PBE0-D3(BJ)/SMD//B3LYP-D4 predicts that the breaking of the Ta-O bond in a cluster model of Ta2O5, TaO(OH)2-OTaO(OH)2, on reaction with H3PO4 in the aqueous phase (no further explicit waters, etchant at 1 mol/L, a path on which the metal first binds the new group) (remark: this method missed its lab check; includes the metal's uptake of water; the metal may hold too few waters; forms with a further bridge, which can be much lower, were left out) has a ΔG of the product complex vs. separated reactants (25 °C) of -29.0 kJ mol⁻¹.